At the r2SCAN+rVV10 level, the reaction O-H* + TiCl4 → O-TiCl3* + HCl (first ligand exchange) on Ge(100)-(2×1), with one OH and one H on each dimer, and every OH on the same side of the row (1.28 nm² cell) shows an interatomic distance of the newly created Ti-O bond in the reaction product of 1.73 Å.